Calculated properties

hexagonal ordered Ta0.8Nb0.2As0.4P0.6 (P6_3/mmc) / r2SCAN / V/N: 16.4 Å³ per atom
trigonal F6Na2Th (P321) / r2SCAN / theoretical density: 5.54 g/cm3 / signed distance to the hull of all other phases (positive above): -34 meV atom⁻¹ / cohesion energy: 5.32 eV per atom
orthorhombic Ge4Pd4Tm3 (Immm) / PBE / E_form: -0.89 eV per atom
Fe4Ni5Ge3 (I-4m2) / PBEsol / V/N: 11.3 Å³ per atom
orthorhombic CuHfKS3 (Cmcm) / an optimally tuned hybrid (PBE-based, with a spin-orbit correction) / calculated difference between the minimum direct gap and the fundamental gap with the optimally tuned hybrid functional: 0.04 eV
monoclinic CrO6P2 (C2/m) / r2SCAN+U / total magnetic moment per atom: 0.00 μB per atom
monoclinic H3NaZn (C2/c) / HSE06 / calculated minimum direct band gap: 4.53 eV
rhombohedral LiO2Tl (R-3m) / HSE06 / calculated energy gap: 2.07 eV
monoclinic Cs2F6NaNi (C2/m) / r2SCAN+U / V/N: 16.6 Å³ per atom
tetragonal Ga2MgTe4 (I-4) / r2SCAN+rVV10 / V/N: 31.9 Å³ per atom
trigonal CdNaRbSe2 (P3m1) / HSE06 / calculated minimum direct band gap: 1.61 eV
monoclinic BiCsSe2 (C2/c), gap: HSE06 / the Bethe-Salpeter equation (on r2SCAN's bands, from HSE06's gap) / excitation energy of the lowest bright exciton (using the HSE06 band gap): 2.07 eV